{"formula": "h-boron nitride", "sg": "P6_3/mmc", "case": "Be–N defect pair (Be_B–N_B), at the measured lattice, charge 0, spin 1/2, about Cs symmetry, nucleus: N with 3 B at 1.43 to 1.44 Å, 2.89 Å from the atom with the most spin", "xc": "r2SCAN on HSE06 geometries", "remark": "the sign means little, as η is near 1", "¹⁴N NQCC [MHz]": -0.24}
{"formula": "wurtzite AlN", "sg": "P63mc", "case": "C on N's site next to Hf on Al's site, charge +1, spin 1/2, about C3v symmetry, nucleus: N with 4 Al at 1.90 to 1.95 Å, 5.09 Å from the atom with the most spin", "xc": "r2SCAN on HSE06 geometries", "¹⁴N NQCC [MHz]": 0.50, "local spin population from Voronoi analysis [electrons]": 0.009}
{"formula": "alpha-gallium nitride", "case": "Sc–N defect pair (Sc_Ga–N_i), charge +1, spin 1, about Cs symmetry, nucleus: N with 4 Ga at 1.90 to 1.96 Å, 2.82 Å from the atom with the most spin, mean of 2 alike", "xc": "r2SCAN on HSE06 geometries", "remark": "the sign means little, as η is near 1", "¹⁴N NQCC [MHz]": -0.57}
{"formula": "beta-Si3N4", "sg": "P63/m", "case": "Ge on Si's site next to Ge on Si's site, charge -1, spin 1/2, about C1 symmetry, nucleus: N with 2 Si at 1.65 to 1.68 Å and 1 Ge at 1.91 Å, 1.91 Å from the atom with the most spin", "xc": "r2SCAN on HSE06 geometries", "remark": "this charge is never the stable one", "¹⁴N NQCC [MHz]": -1.81, "local spin population from Voronoi analysis [electrons]": 0.164}